{"formula": "Zr2NbAu", "sg": "P4/mmm", "xc": "MACE-MPA-0 (machine-learned potential)", "remark": "without LO-TO splitting", "ω_max(Γ) [cm-1]": 160}
{"formula": "CsLaTe2", "sg": "R-3m", "case": "(11-20) surface, 4.7 Å film", "xc": "r²SCAN", "conduction band minimum below the vacuum level [eV]": 2.27}
{"formula": "Ta3MoAs4P4", "sg": "Cm", "case": "neutral As monovacancy (V_As) (site 2 of 4), 36-atom supercell", "xc": "SCAN+rVV10", "density of states within about 0.4 eV of the Fermi energy [states/eV per atom]": 0.220}
{"formula": "KNaIn2I4", "sg": "P2/m", "case": "neutral In-on-Na antisite (In_Na), 32-atom supercell", "xc": "HSE", "calculated widest gap in the density of states around E_F [eV]": 2.848, "calculated HOMO-LUMO energy gap ΔE_HL [eV]": 2.848}
{"formula": "Ti3CoSi2", "sg": "Pnnm", "xc": "r²SCAN", "E_form [eV/atom]": -0.69}
{"formula": "Sc2IrAg", "sg": "Fm-3m", "case": "(110) facet, 4.6-Å-thick slab", "xc": "HSE12s+SOC", "calculated bandgap [eV]": 0.00}
{"formula": "Hf2CN4", "sg": "P-3m1", "case": "(10-11) surface, 8.5 Å film", "xc": "SevenNet-0 (machine-learned potential)", "surface energy per unit area [J/m2]": 0.82}
{"formula": "Zr4PtSi", "sg": "P4/mcc", "case": "neutral Pt self-interstitial (Pt_i), 24-atom supercell", "xc": "GAM", "density of states within about 0.4 eV of the Fermi energy [states/eV per atom]": 0.909}
{"formula": "Zr10AlSnSb4", "sg": "I422", "xc": "OFR2", "remark": "doubtful: it includes the strain energy of another functional's geometry", "E_form [eV/atom]": -0.73}
{"formula": "NiAu4Cu3", "sg": "Pmmm", "case": "neutral Cu monovacancy (V_Cu) (next to 8 Au, 2 Cu and 2 Ni), 32-atom supercell", "xc": "LDA", "density of states within about 0.4 eV of the Fermi energy [states/eV per atom]": 0.545}
{"formula": "Zr3CuAl3Si2", "sg": "P-62m", "case": "(10-10) surface, 17.4 Å film", "xc": "r²SCAN", "work function Φ [eV]": 3.58}
{"formula": "TaV2Ge6", "sg": "C222", "case": "Zr-on-vanadium substitution (Zr_V), 1 out of 8", "xc": "GGA-PBEsol", "substitution energy [eV]": -0.96}
{"formula": "Lu3ScO6", "sg": "R-3", "xc": "r²SCAN", "lattice parameter a [Å]": 9.297, "lattice constant c [Å]": 10.82}
{"formula": "Al2SnTe", "sg": "I-42d", "case": "neutral Sn vacancy, 32-atom cell, from the pure elements", "xc": "PET-OMat-S+D3(BJ) (machine-learned potential)", "ΔE_f [eV]": 2.11}
{"formula": "YIr3", "sg": "C2/m", "case": "(100) surface, 8.6 Å film", "xc": "vdW-DF-cx", "density of states within about 0.2 eV of the Fermi energy [states/eV per atom]": 0.975}
{"formula": "La3Au2Ag3", "sg": "P-62m", "case": "(10-10) surface, 19.3 Å film", "xc": "optPBE-vdW", "remark": "doubtful", "density of states within about 0.2 eV of the Fermi energy [states/eV per atom]": 0.826}